Simulation summary

CH$_{3}$CH$_{2}$I* → C$_{2}$H$_{5}$* + I* on Ru(0001) already carrying 5.9 × 10¹⁴ CH$_{3}$/cm², simulation cell of 1.02 nm² in the surface plane; optB88-vdW//rev-vdW-DF2 (remark: the same calculation in rev-vdW-DF2 missed its lab check on clean surfaces' barriers); activation energy from the adsorbed reactant: 0.10 eV; reverse activation energy relative to the separately adsorbed products: 1.74 eV; difference in gas-referenced transition-state energy between the covered and clean surfaces (covered − clean): 0.37 eV
reaction Ir(CH2CHCHCH2)(Cp)* → Ir(Cp)* + CH2CHCHCH2* on Ir(111) precovered with 5.6 NH per nm², simulation cell of 1.61 nm² in the surface plane; RPBE//rev-vdW-DF2 (remark: the layer rearranges into a lower form than its reference; the layer has a lower arrangement that the search missed; counts from the reactant's rearranged layer; the top may be too high, as its layer is in a higher form than the reactant's; the search may have missed a lower arrangement of the layer; DFT didn't follow the whole path; the reactant is unbound in this method, so this means little); activation energy from the adsorbed reactant: 2.90 eV
SiH$_{2}$I$_{2}$* → SiH$_{2}$I* + I* on Cl-precovered, Si-terminated NiSi$_{2}$(111) (8.7 Cl/nm²), simulation cell of 1.15 nm² in the surface plane; RPBE//rev-vdW-DF2 (remark: the surface itself rearranges; the barrier may be too high, as the path starts above the reactants' lowest state; the layer rearranges into a higher form than its reference, and a lower one may exist; the reactant is unbound in this method, so this means little); activation energy from the adsorbed reactant: 3.94 eV
the reaction CH3N* → CH3* + N* on Sc/Si-terminated ScSi(010) (axes c < a < b); optB88-vdW//rev-vdW-DF2 (remark: the same calculation in rev-vdW-DF2 missed its lab check); activation energy from the adsorbed reactant: 1.47 eV
cleavage of SiH$_{3}$Cl* into SiH$_{3}$* and Cl* on the (100) face of Co/Si-terminated CoSi predosed with 3.2 Me-amd per square nanometre, 1.56 nm² cell, Me-amd: N,N'-dimethylacetamidinate; RPBE//rev-vdW-DF2 (remark: the surface itself rearranges; the layer rearranges into a higher form than its reference, and a lower one may exist; it may split as it lands; the layer has a lower arrangement that the search missed; the reactant is unbound in this method, so this means little); activation energy from the adsorbed reactant: 1.01 eV
dissociation of adsorbed SiH$_{3}$CH$_{3}$ into adsorbed CH$_{3}$ and SiH$_{3}$ on the Si-terminated (112) surface of tetragonal WSi$_{2}$ carrying 6.4 Br atoms per nm², simulation cell of 1.24 nm² in the surface plane; RPBE//rev-vdW-DF2 (remark: the surface itself rearranges; the layer has a lower arrangement that the search missed; the layer rearranges into a higher form than its reference, and a lower one may exist; only an estimate, as no saddle converged; the reactant is unbound in this method, so this means little); activation energy from the adsorbed reactant: 3.52 eV
adsorbed AlH(CH$_{3}$)$_{2}$I → adsorbed AlH(CH$_{3}$)$_{2}$ + adsorbed I on η2-CuAl(001) with Al/Cu termination, lattice axes labelled so that b < c < a; optB88-vdW//rev-vdW-DF2 (remark: the same calculation in rev-vdW-DF2 missed its lab check); activation energy from the adsorbed reactant: 0.40 eV
reaction Hf(CH3)Cp2* → Hf(CH3)(Cp)* + (Cp)* on Hf/N-terminated HfN(100); RPBE//rev-vdW-DF2; activation energy from the adsorbed reactant: 0.70 eV
I transfer from adsorbed CH$_{3}$I to the Ni/Si-terminated NiSi(010) surface (unit cell with b < a < c) to give CH$_{3}$* and I*; rev-vdW-DF2 (remark: this method missed its lab check); activation energy from the adsorbed reactant: 0.66 eV; E$_{a}$,app (from the gas-phase reactant): 0.00 eV
HCOOH* → HCOO* + H* on Rh(211) already carrying 2.8 × 10¹⁴ CH$_{2}$CHCH$_{2}$/cm², simulation cell of 1.07 nm² in the surface plane; optB88-vdW//rev-vdW-DF2 (remark: the same calculation in rev-vdW-DF2 missed its lab check on clean surfaces' barriers); activation energy from the adsorbed reactant: 0.26 eV; reverse activation energy relative to the separately adsorbed products: 1.04 eV; difference in gas-referenced transition-state energy between the covered and clean surfaces (covered − clean): 0.25 eV
surface reaction SiCl$_{2}$(a) → SiCl(a) + Cl(a) on the Si termination of Mo$_{3}$Si(110) in the presence of 14.8 preadsorbed Si atoms per nm², simulation cell of 1.35 nm² in the surface plane; r²SCAN+rVV10//rev-vdW-DF2 (remark: the same calculation in rev-vdW-DF2 missed its lab check on clean surfaces' barriers; an adsorbed state may be short-lived; the layer has a lower arrangement that the search missed); activation energy from the adsorbed reactant: 0.48 eV
the reaction Ti(CH3)2* → Ti(CH3)* + CH3* on Si/Ti-terminated Ti5Si3(0001); RPBE//rev-vdW-DF2 (remark: the program warned about an electronic state); activation energy from the adsorbed reactant: 0.69 eV
reaction Al(EtCp)(CH3)* → Al(EtCp)* + CH3* on Al-terminated NiAl(100); rev-vdW-DF2 (remark: this method missed its lab check; an adsorbate's ring lies on the surface, and has nearly left its metal); activation energy from the adsorbed reactant: 0.67 eV
the reaction Ru(CO)5* → Ru(CO)4* + CO* on Al-terminated RuAl(100) precovered with 5.0 C2H5 per nm², 1.61 nm² cell; r²SCAN+rVV10//rev-vdW-DF2 (remark: the same calculation in rev-vdW-DF2 missed its lab check on clean surfaces' barriers); activation energy from the adsorbed reactant: 1.21 eV; E$_{a}$,app (from the gas-phase reactant): 0.21 eV; difference in gas-referenced transition-state energy between the covered and clean surfaces (covered − clean): 2.02 eV
reaction Al(N(CH3)2)(iPr-amd)* → Al(iPr-amd)* + N(CH3)2* on Al-terminated Ni2Al3(10-11), iPr-amd: N,N'-diisopropylacetamidinate; rev-vdW-DF2 (remark: this method missed its lab check); activation energy from the adsorbed reactant: 0.70 eV
CH$_{3}$CH$_{2}$I* → CH$_{3}$CHI* + H* on Mo(110) already carrying 2.7 × 10¹⁴ CH$_{2}$CHCH$_{2}$/cm², simulation cell of 1.12 nm² in the surface plane; optB88-vdW//rev-vdW-DF2 (remark: the same calculation in rev-vdW-DF2 missed its lab check on clean surfaces' barriers; the barrier may be too high, as the path starts above the reactants' lowest state; a reactant or product has no intact minimum; further bonds break past the saddle); activation energy from the adsorbed reactant: 0.93 eV